Ta4CN2 (space group I4/mmm) by r²SCAN → mass per unit volume 15.09 g/cm^3, mean NN distance 2.158 Å, lattice constant a 4.411 Å, unit-cell parameter c 8.639 Å, first-shell ⟨d⟩ at the Ta site 2.190 Å